Simulation summary

Q: What does r2SCAN+rVV10 give for Zn- and Mo-codoped o-ZrO2 (Pca2₁), Zn at 3.12% and Mo at 3.12% of the cation sublattice (0 GPa, one Zr30ZnMoO64 quasirandom supercell, lowest of the unconstrained ferroelectric switching paths found, 32 formula units) (remark: not checked against measurements)?
A: The energy barrier for polarization reversal is 17.1 meV per formula unit.